First-principles data

formula & space group & case & functional & remark & result \\
\hline
Ca$_{3}$AlO & Pm$\bar{3}$m, no. 221 & under uniaxial strain of +0.5% in the [110] direction & HSE03 & - & lowest optical phonon at the zone centre (negative if imaginary) 151.3 cm⁻¹ \\
ZrWN & P31m, no. 157 & - & r²SCAN & - & resistivity from phonons at 300 K (in the basal plane) 45.78 μΩ cm; resistivity from phonons at 300 K (along c) 28.66 μΩ cm; electron-phonon coupling constant λ 0.389; electrons' mean free path at 300 K 5.300 nm \\
Mo$_{2}$SSe$_{2}$Te & P3m1, no. 156 & - & HISS+SOC & - & density of states within about 0.2 eV of the Fermi level 0.254 states/eV per atom \\
La$_{5}$YAu$_{4}$Ga$_{2}$ & I4mm, no. 107 & - & GGA-PBEsol & - & lowest optical phonon at the zone centre (negative if imaginary) 27.62 cm⁻¹ \\
NaMoCl$_{6}$ & R$\bar{3}$, no. 148 & - & r2SCAN+SOC & - & net moment 0.12 μB/atom \\
HfZr$_{3}$Se$_{6}$Te$_{2}$ & P3m1, no. 156 & +1.5% biaxial strain parallel to (0001) & mBEEF & doubtful: the gap is so narrow that the bands may be crossed or inverted & theoretical band gap 0.05 eV \\
ε1-Cu3Ge & Pmmn & -1.5% uniaxial strain along [001], other dimensions held & r²SCAN & - & density of states within about 0.2 eV of the Fermi level 0.255 states/eV per atom; energy relative to the unstrained cell 1.705 meV/atom; uniaxial stress, positive in tension -3.109 GPa \\
orthorhombic germanium monosulfide & Pnma, no. 62 & under uniaxial strain of +0.8% in the [001] direction & LDA & doubtful: it relaxed to a cell whose proportions differ from the given one's by over 8%; without LO-TO splitting & top optical phonon 316 cm-1 \\
indium bismuthide & P4/nmm, no. 129 & +1.5% shear, axes [100] and [001] & HSE & - & lowest optical phonon at the zone centre (negative if imaginary) 41.49 cm⁻¹ \\
MgCdZn$_{2}$Te$_{3}$S & Cm, no. 8 & - & r²SCAN & - & energy of formation -0.74 eV/atom \\
RbCl$_{2}$ & I4/mmm, no. 139 & - & PET-OMAD-S (machine-learned potential) & without LO-TO splitting & top optical phonon 360 cm-1 \\
PtNiSi$_{4}$ & R$\bar{3}$m, no. 166 & - & GGA-PBEsol & - & bulk modulus 160 GPa \\
LiO & P-6m2 & +1.5% shear strain between [0001] and [11-20] & PET-OMat-S (machine-learned potential) & - & energy relative to the unstrained cell 0.039 meV/atom; shear stress 0.089 GPa \\
BaGaSi & P-6m2 & - & GGA-PBEsol & - & volume 25.8 Å³/atom \\
HfTaZnGa & I$\bar{4}$m2, no. 119 & - & HSE & - & theoretical band gap 0.00 eV \\
TaZr$_{3}$C$_{2}$N$_{2}$ & Cmmm, no. 65 & - & r2SCAN+SOC & - & density of states within about 0.2 eV of the Fermi level 0.282 states/eV per atom \\
Cs$_{3}$FI$_{2}$ & P$\bar{3}$m1, no. 164 & - & BLYP & - & volume 51.3 Å³/atom \\
Ti$_{5}$Ta & P$\bar{6}$2m, no. 189 & - & HSE & doubtful: differences from other cells or methods may come from unequal k-meshes, smearings or other settings & density of states within about 0.2 eV of the Fermi level 0.961 states/eV per atom \\
Zn$_{4}$Hg$_{2}$Se$_{2}$TeS$_{3}$ & C2, no. 5 & - & GGA-PBEsol & - & mean electron mass 0.06 m_e \\
HfTiTe4 & P2/m & at 6 GPa & rVV10 & - & volume 26.1 Å³/atom \\
Cs$_{4}$RbCuO$_{2}$Se & P4/mmm, no. 123 & - & LDA & - & theoretical smallest direct gap 0.568 eV \\
BAl$_{2}$PAs$_{2}$ & Immm, no. 71 & - & vdW-DF3-opt2 & - & energy of formation 0.21 eV/atom \\
HfNiBi & F-43m & -3% biaxial strain in the (110) plane & r²SCAN & - & density 12.67 g/cm³; mean distance to the nearest neighbour 2.620 Å; shortest distance from Ni to its first shell of neighbours 2.620 Å; longest distance from Ni to its first shell of neighbours 2.720 Å; strain normal to the (110) plane 3.575 % \\
Lu$_{2}$Mg & P6$_{3}$/mmc, no. 194 & - & r2SCAN+SOC & - & energy of formation 0.02 eV/atom \\
Cs$_{2}$RbI$_{3}$ & P$\bar{3}$m1, no. 164 & - & WC & - & theoretical band gap 3.83 eV \\
VW & Fd-3m & - & PET-OMAD-S (machine-learned potential) & - & volume 14.4 Å³/atom \\
Ga$_{4}$AsBi$_{3}$ & P$\bar{4}$3m, no. 215 & - & HSE & - & Poisson's ratio (Hill average) 0.248; longitudinal speed of sound in a polycrystal 3.544 km/s; transverse speed of sound in a polycrystal 2.052 km/s; elastic Debye temperature 219.3 K \\
MgCu2Zn3 & Cmmm & - & WC & - & density of states within about 0.4 eV of the Fermi level 0.286 states/eV per atom \\
Be$_{2}$C$_{3}$ & Pnnm, no. 58 & under uniaxial strain of +3.6% in the [010] direction & GGA-PBEsol & - & theoretical smallest direct gap 2.031 eV \\
MgAlB$_{4}$ & P6/mmm, no. 191 & m/n superlattice, m = 2, n = 2 & GGA-PBEsol & - & density of states within about 0.4 eV of the Fermi level 0.125 states/eV per atom \\
NiCo2Sn2 & P-6m2 & - & GGA-PBEsol & not the ground state & bulk modulus 151 GPa \\
AuPt$_{2}$Zn & I$\bar{4}$m2, no. 119 & - & BLYP & doubtful: it includes the strain energy of another functional's geometry & energy of formation -0.11 eV/atom \\